At the LAK level, a Se atom occupying a Te lattice site in ordered Sn0.5Ge0.5S0.5Te0.5 (#160) (1 in 7) (remark: doubtful: it includes the strain energy of another functional's geometry) shows a substitution energy E_sub of -0.4 eV.